AM05 run on Ni3Si (Pm-3m) finished: formation energy = -0.56 eV per atom; vs expt.: formation enthalpy -148.5 kJ/mol (L12)
DFT-r2SCAN run on cubic BiAuPt6 (Fm-3m) finished: density of states within about 0.2 eV of the Fermi level = 0.817 states/eV per atom
vdW-DF2 run on trigonal NbTi5CN5 (P3m1) finished: density of states within about 0.4 eV of the Fermi level = 0.466 states/eV per atom
DFT-PBEsol run on triclinic Au2HPS4 (P1) finished: shear modulus (Hill average) = 6.64 GPa, Young's modulus (Hill average) = 15.71 GPa, Poisson's ratio (Hill average) = 0.184, longitudinal speed of sound in a polycrystal = 1.798 km/s, transverse speed of sound in a polycrystal = 1.119 km/s
DFT-HSE06 run on orthorhombic WGe2 (Fddd) finished: density of states within about 0.2 eV of the Fermi level = 0.343 states/eV per atom
DFT-PBEsol run on tetragonal SnCdAs2 (P-4m2), +1.2% biaxial strain parallel to (001) finished: energy relative to the unstrained cell = 1.525 meV/atom, mean in-plane stress, positive in tension = 0.770 GPa
DFT-r2SCAN run on chalcopyrite InCuS2 (I-42d) finished: lattice constant a = 5.521 Å, lattice constant c = 11.13 Å, density = 4.748 g/cm³, mean distance to the nearest neighbour = 2.356 Å, shortest distance from Cu to another atom = 2.311 Å; vs expt.: a = 5.51 Å (chalcopyrite), density 4.75 g/cm³ (chalcopyrite)
DFT-HSE06 run on monoclinic PbSn2SiO8 (C2/m), lattice fixed to that of Sn2GeSiO8 finished: calculated band gap = 3.19 eV
PET-MAD-S 1.6 (machine-learned potential) run on tetragonal ordered Mg0.5Zn0.5KH2F (I4/mmm) finished: volume = 12.4 Å³ per atom
WC run on Ti2RuAl (Immm) finished: density of states within about 0.2 eV of the Fermi level = 0.977 states/eV per atom, mean Fermi velocity = 2.711 10⁵ m/s
DFT-r2SCAN run on tetragonal Al3CuRh (I4mm), lattice fixed to that of AgCuAl3 finished: density of states within about 0.2 eV of the Fermi level = 0.347 states/eV per atom
DFT-r2SCAN run on tetragonal ordered Rb0.5K0.5NaSe0.25S0.75 (I4mm) finished: density = 2.581 g/cm³, mean distance to the nearest neighbour = 2.982 Å, lattice constant a = 6.636 Å, lattice constant c = 15.09 Å, mean distance from Se to its 4 nearest neighbours = 2.898 Å, mean distance from S to its 4 nearest neighbours = 2.812 Å
MACE-MPA-0+D3(BJ) (machine-learned potential) run on rhombohedral ordered In0.75Ga0.25Se (R3m) finished: bulk modulus = 27 GPa
DFT-r2SCAN run on Al2NP (Pmn21) finished: lattice constant a = 3.424 Å, lattice constant b = 6.170 Å, lattice constant c = 5.534 Å, density = 2.811 g/cm³, mean distance to the nearest neighbour = 2.016 Å, shortest distance from N to its first shell of neighbours = 1.910 Å
DFT-PBEsol run on Pd3MoSe5 (R3) finished: volume = 18.3 Å³ per atom
DFT-r2SCAN run on rhombohedral HfAl2SrO6 (R3) (remark: without LO-TO splitting) finished: highest zone-center phonon = 752 cm⁻¹